Computed values

Crystal	Space group	Method	Remark	Result
Ru2AlGe	No. 123	r2SCAN meta-GGA	-	mean Bader effective charge QB of Ru -1.23 e; mean Bader effective charge QB of Al 2.06 e; mean Bader effective charge QB of Ge 0.40 e
ilmenite-type zinc metagermanate	No. 148	r2SCAN meta-GGA	-	shear modulus G 62.6 GPa; elastic modulus (E) 170 GPa; Poisson ratio 0.36; density 6.26 g/cm³; inverse volume compressibility 191 GPa; Ranganathan–Ostoja-Starzewski anisotropy index 3.3
Cs2GaF5	No. 123	r2SCAN shifted to the HSE06 gap	-	E_onset (direct absorption, α = 1/μm) 8.07 eV; calculated absorption onset relative to the band gap 0.38 eV; E_onset (direct absorption, α = 10/μm) 9.46 eV; direct absorption coefficient at 589 nm 0.00 per μm; theoretical maximum power conversion efficiency of a 0.5 μm thick solar cell from direct absorption 0.0 %
Y8Ru3Au2	No. 65	r2SCAN meta-GGA	-	Y 4d contribution to N(EF) in states per eV per Y atom 0.70; Ru 4d contribution to N(EF) in states per eV per Ru atom 0.29; Au 5d contribution to N(EF) in states per eV per Au atom 0.051
Ni2PdSe4	No. 2	r2SCAN meta-GGA	-	formation enthalpy -0.33 eV atom⁻¹
scotlandite (lead sulfite)	-	r2SCAN meta-GGA	-	stiffness matrix element C11 110 GPa; stiffness matrix element C12 50.2 GPa; stiffness matrix element C13 37.7 GPa; stiffness matrix element C22 114 GPa; stiffness matrix element C23 33.0 GPa; stiffness matrix element C33 100 GPa
ZnIn4Sn	P21/c	r2SCAN meta-GGA	-	number of electrons in occupied 5s states per Sn atom 1.4; normalized first moment of the occupied Sn 5s projected density of states about EF -6.89 eV; number of electrons in occupied 5p states per Sn atom 2.5; normalized first moment of the occupied Sn 5p projected density of states about EF -2.92 eV
AlPuF6	Fm-3m	r2SCAN meta-GGA	-	magnetic moment per atom 0.62 Bohr magnetons per atom
C15H14N4O	P-1	r2SCAN+rVV10	-	energy above hull (E_hull) 225 meV atom⁻¹; atomization energy per atom 5.05 eV atom⁻¹; density 1.44 g/cm³
LaScAu2	P4/mmm	r2SCAN meta-GGA	-	bulk elastic modulus 91 GPa
C18H14O3	No. 2	r2SCAN+rVV10	-	me* (DOS) 3.6 m₀; effective conduction band density of states (300 K) 1.7e+20 per cm³; gap to the next-higher conduction band 0.44 eV; hole mass 8.4 m₀; density of states effective mass of holes 6.9 m₀; effective density of states in the valence band at 300 K 4.5e+20 per cm³
Ca10Al6Si13N30	No. 1	r2SCAN meta-GGA	-	m*h (2° off [1−10]) 8.8 m₀
Cs3K3CaBr8	R-3m	r2SCAN+rVV10	-	principal component of the electric field gradient at the cesium site -7.63 ×10²¹ V/m²; η of the EFG at Cs 0.22; Cs quadrupolar coupling constant CQ (absolute value) 0.633 MHz; position of the highest-frequency peak in the cesium NQR spectrum 0.135 MHz; principal component of the electric field gradient at the potassium site 0.95 ×10²¹ V/m²; η of the EFG at K 0.36
TbNiC2	Amm2	r2SCAN meta-GGA	metallic, and in good metals electrons carry most of the heat	electronic heat conductivity λe at 300 K by the Wiedemann–Franz–Lorenz law 11 W/mK; K/μ 1.61; longitudinal wave speed cL 6.13 km/s; transverse speed of sound 3.57 km/s; average elastic wave velocity vm 3.96 km/s; θ_Debye 513 K; glass limit of κ_lat 1.4 W/mK
ThRh2Ga	No. 194	r2SCAN meta-GGA	-	reflectance at 450 nm 50 %; reflectance at 550 nm 54 %; reflectance at 633 nm 51 %; reflectance at 650 nm 51 %
CaScIr	No. 129	r2SCAN meta-GGA	-	Sc quadrupolar coupling constant CQ (absolute value) 3.56 MHz; position of the highest-frequency peak in the scandium NQR spectrum 0.763 MHz
Rb3Pb2CuCl9	P-3m1	r2SCAN+rVV10	-	N(EF) with SOC 0.13 per eV per atom
K2NaInCl6	No. 14	HSE06 hybrid DFT	-	calculated minimum direct band gap 5.15 eV; calculated Eg (with SOC) 5.09 eV
ZrTiCo2	P4/mmm	r2SCAN meta-GGA	-	magnetic moment per atom 0.48 Bohr magnetons per atom
LaCuAl2Si	No. 107	r2SCAN meta-GGA	-	wavelength at the reflectance minimum 610 nm; reflectance at the dip minimum 52 %
rubidium hexaiodotellurate	No. 225	r2SCAN+rVV10	-	K/μ 2.09; longitudinal wave speed cL 2.30 km/s; transverse speed of sound 1.25 km/s; average elastic wave velocity vm 1.39 km/s; θ_Debye 118 K; glass limit of κ_lat 0.22 W/mK
YSc5Mg6	No. 71	r2SCAN meta-GGA	-	L* 80; a* -3; b* value 3; C* (CIELAB color) 4
Nd3NbO7	Cmcm	r2SCAN shifted to the HSE06 gap	-	long-wavelength refractive index 2.10; ε∞ 4.39; refractive index at 589 nm 2.15; Δn(λ → ∞) 0.032; double refraction for 589 nm light 0.037; constringence 30
KCoZrS3	No. 63	r2SCAN meta-GGA	-	mh* (∥ c) 0.27 m₀; hole effective mass along a 0.99 m₀